Calculated properties

V_O near the orthorhombic Hf0.5Zr0.5O2(100)/amorphous SiO2 interface (0.3 Å into the orthorhombic Hf0.5Zr0.5O2 from interface 2, at a site bonded to 1 Hf + 1 Si + 1 Zr) was studied in HSE06 (remark: one site in one model; a metastable level; the defect moves or rebonds away from this site; this method missed its lab check), where its Et − EV (+2/+1, o-Hf0.5Zr0.5O2) equals 4.43 eV, its transition level below conduction band of orthorhombic Hf0.5Zr0.5O2 (+2/+1) equals 1.13 eV, its thermodynamic transition level ε(+2/+1) relative to the valence band maximum of amorphous SiO2 equals 4.89 eV, its separation between the amorphous SiO2 conduction-band edge and the +2/+1 trap level, EC − Et equals 2.59 eV, its Et − EV (+1/0, o-Hf0.5Zr0.5O2) equals 3.24 eV and its transition level below conduction band of orthorhombic Hf0.5Zr0.5O2 (+1/0) equals 2.32 eV.